Calculated properties

Zr on Si's site next to interstitial Na in α-quartz SiO2 (P3221) (charge +1) was studied in r2SCAN meta-GGA, where its O Bader charge (one atom, 1.4 Å from the defect center) equals -1.48 e, its O Bader charge (one atom, 1.5 Å from the defect center) equals -1.49 e, its Si Bader charge (one atom, 2.8 Å from the defect center) equals 3.24 e, its O Bader charge (one atom, 2.9 Å from the defect center) equals -1.44 e, its O Bader charge (one atom, 3.1 Å from the defect center) equals -1.44 e and its O Bader charge (one atom, 3.3 Å from the defect center) equals -1.64 e.